First-principles data

Crystal	Symmetry	Case	Method	Remark	Result
Hf3Ti2Se8Te2	-	sheet	DFT-HSE06	-	ionisation energy 5.15 eV
Au2Ag3Zn6	C2/m	(100) surface, 6.2 Å film	GAM	doubtful: it includes the strain energy of another functional's geometry	surface energy γ 0.58 J/m^2